With harmonic transition-state theory on rev-vdW-DF2, we obtain for the reaction MoCl4* + Si* → MoCl3* + SiCl* on Mo(110) precovered with 10.7 Si per nm² (1.12 nm² cell) (remark: this method missed its lab check on clean surfaces' barriers; an adsorbed state may be short-lived; the saddle has no imaginary mode on a rigid slab; the surface itself rearranges; a lower minimum lies just before the saddle; may be too fast, as any rise to the separated fragments isn't counted) a log10 of the forward rate coefficient in s⁻¹ per surface site at 200 °C, for unit coverages of the reactants of 9.5, a log10 of the forward rate coefficient in s⁻¹ per surface site at 300 °C, for unit coverages of the reactants of 9.8 and a log10 of the forward rate coefficient in s⁻¹ per surface site at 400 °C, for unit coverages of the reactants of 10.0.

With harmonic transition-state theory on r²SCAN+rVV10//rev-vdW-DF2, we obtain for the reaction CoH(PF3)4* + H* → Co(PF3)4* + H2* on Si-terminated CoSi2(111) (remark: the same calculation in rev-vdW-DF2 missed its lab check on barriers; probably too high; only an estimate, as no saddle converged) a log10 of the forward rate coefficient in s⁻¹ per surface site at 200 °C, for unit coverages of the reactants of -4.0, a log10 of the forward rate coefficient in s⁻¹ per surface site at 300 °C, for unit coverages of the reactants of -0.6 and a log10 of the forward rate coefficient in s⁻¹ per surface site at 400 °C, for unit coverages of the reactants of 1.9.

Calculations on the reaction NH* + O* → OH* + N* on Si-terminated NiSi2(111) with harmonic transition-state theory on RPBE//rev-vdW-DF2 (remark: a lower minimum lies just before the saddle) yield a log10 of the forward rate coefficient in s⁻¹ per surface site at 200 °C, for unit coverages of the reactants of 13.0, a log10 of the forward rate coefficient in s⁻¹ per surface site at 300 °C, for unit coverages of the reactants of 13.1 and a log10 of the forward rate coefficient in s⁻¹ per surface site at 400 °C, for unit coverages of the reactants of 13.1.

Calculations on SiF3* → SiF2* + F* on Rh(111) with harmonic transition-state theory on r²SCAN+rVV10//rev-vdW-DF2 (remark: the same calculation in rev-vdW-DF2 missed its lab check on barriers; the slab's lower magnetic state isn't used) yield a log₁₀ of the forward rate constant k_f (s⁻¹) at 200 °C of -1.1, a log₁₀ of the forward rate constant k_f (s⁻¹) at 300 °C of 1.3, a log₁₀ of the forward rate constant k_f (s⁻¹) at 400 °C of 3.1 and a log10 k_b (s⁻¹ per site, unit coverages) at 300 °C of 9.2.

With harmonic transition-state theory on RPBE//rev-vdW-DF2, we obtain for RuHOF3* → RuOF3* + H* on Ru(0001) (remark: further bonds break past the saddle) a log₁₀ of the forward rate constant k_f (s⁻¹) at 200 °C of 10.1, a log₁₀ of the forward rate constant k_f (s⁻¹) at 300 °C of 10.7, a log₁₀ of the forward rate constant k_f (s⁻¹) at 400 °C of 11.2 and a log10 k_b (s⁻¹ per site, unit coverages) at 300 °C of 6.0.

With harmonic transition-state theory on r²SCAN+rVV10//rev-vdW-DF2, we obtain for the reaction CHNH2* → CHNH* + H* on Mo/Si-terminated tetragonal MoSi2(110) (remark: the same calculation in rev-vdW-DF2 missed its lab check on barriers) a log₁₀ of the forward rate constant k_f (s⁻¹) at 200 °C of 3.8, a log₁₀ of the forward rate constant k_f (s⁻¹) at 300 °C of 5.4, a log₁₀ of the forward rate constant k_f (s⁻¹) at 400 °C of 6.5 and a log10 k_b (s⁻¹ per site, unit coverages) at 300 °C of -1.6.

Calculations on I loss from SiIOC(CH3)(CHC(CH3)(O))* to form SiOC(CH3)(CHC(CH3)(O))* + I* on PtSi(011) (Si-terminated, axis convention b < a < c) with harmonic transition-state theory on rev-vdW-DF2 (remark: this method missed its lab check on barriers) yield a log₁₀ of the forward rate constant k_f (s⁻¹) at 200 °C of 9.5, a log₁₀ of the forward rate constant k_f (s⁻¹) at 300 °C of 10.0, a log₁₀ of the forward rate constant k_f (s⁻¹) at 400 °C of 10.4 and a log10 k_b (s⁻¹ per site, unit coverages) at 300 °C of 9.3.

With harmonic transition-state theory on RPBE//rev-vdW-DF2, we obtain for ring scission of cyclo[CCCHCHCH]* giving the open chain CCHCHCHC* on Al-terminated Al3Ta(110) a log₁₀ of the forward rate constant k_f (s⁻¹) at 200 °C of 4.6, a log₁₀ of the forward rate constant k_f (s⁻¹) at 300 °C of 6.1, a log₁₀ of the forward rate constant k_f (s⁻¹) at 400 °C of 7.2 and a lg(k_rev/s⁻¹) at 300 °C of 8.7.

Calculations on WOCl(ads) → WO(ads) + Cl(ads) on Si-terminated tetragonal WSi2(112) with harmonic transition-state theory on rev-vdW-DF2 (remark: this method missed its lab check on barriers) yield a log₁₀ of the forward rate constant k_f (s⁻¹) at 200 °C of 6.5, a log₁₀ of the forward rate constant k_f (s⁻¹) at 300 °C of 7.5, a log₁₀ of the forward rate constant k_f (s⁻¹) at 400 °C of 8.2 and a log10 k_b (s⁻¹ per site, unit coverages) at 300 °C of 7.7.

With harmonic transition-state theory on r²SCAN+rVV10//rev-vdW-DF2, we obtain for the reaction CH3N(CH)CH3* → N(CH3)2* + CH* on Al-terminated Al3Ti(110) (remark: the same calculation in rev-vdW-DF2 missed its lab check on barriers) a log₁₀ of the forward rate constant k_f (s⁻¹) at 200 °C of 7.2, a log₁₀ of the forward rate constant k_f (s⁻¹) at 300 °C of 8.3, a log₁₀ of the forward rate constant k_f (s⁻¹) at 400 °C of 9.1 and a log10 k_b (s⁻¹ per site, unit coverages) at 300 °C of -0.2.

Calculations on *Rh(CH2CHCH2)3 + *H → *Rh(CH2CHCH2)2 + *CH3CHCH2 on the mixed Al/Rh-terminated RhAl(110) surface with harmonic transition-state theory on rev-vdW-DF2 (remark: this method missed its lab check on barriers; the saddle is only one stage's, and another may be higher; DFT didn't follow the whole path) yield a log10 of the forward rate coefficient in s⁻¹ per surface site at 200 °C, for unit coverages of the reactants of 4.4, a log10 of the forward rate coefficient in s⁻¹ per surface site at 300 °C, for unit coverages of the reactants of 6.0, a log10 of the forward rate coefficient in s⁻¹ per surface site at 400 °C, for unit coverages of the reactants of 7.2 and a log10 k_b (s⁻¹ per site, unit coverages) at 300 °C of -13.2.

With harmonic transition-state theory on rev-vdW-DF2, we obtain for bond cleavage in MoO(NH2)Cl4* yielding MoO(NH2)Cl3* and Cl* on the Mo/N-terminated (001) facet of β-phase Mo2N (remark: this method missed its lab check on barriers) a log₁₀ of the forward rate constant k_f (s⁻¹) at 200 °C of 11.8, a log₁₀ of the forward rate constant k_f (s⁻¹) at 300 °C of 12.0, a log₁₀ of the forward rate constant k_f (s⁻¹) at 400 °C of 12.1 and a log10 k_b (s⁻¹ per site, unit coverages) at 300 °C of -11.1.